Calculated properties

* monoclinic Cu2ZnIn2S5 (space group Cm, no. 8): ensemble Monte Carlo (on r2SCAN's valleys corrected by HSE06) electron drift velocity reduction from E_peak to 2E_peak 26 %, peak electron drift velocity 1.80 10⁷ cm/s, E-field to attain 90% of max. electron velocity 21 kV/cm, Monte Carlo electron mobility along the field 1200 cm²/Vs, electric field at peak electron drift velocity 30 kV/cm, average carrier energy for electrons under a 100 kV/cm applied field 0.748 eV
* Ca3MoO6 (space group R-3): r2SCANh, of the electrons alone, at long wavelengths birefringence δ 0.044, real part of the refractive index 1.951